indium monobismuthide in F$\bar{4}$3m, mercury incorporated on the indium sublattice (HgIn), substitution level 1/16
functional: PBEsol
lattice constant a: 6.693 Å
mean distance from the doped site to its 4 nearest neighbours: 2.861 Å
change in volume per atom: -0.385 %

TiHf$_2$NbO$_8$ in C2/m
functional: LDA
shear modulus (Hill average): 98.98 GPa
Young's modulus (Hill average): 261.0 GPa
Poisson's ratio (Hill average): 0.319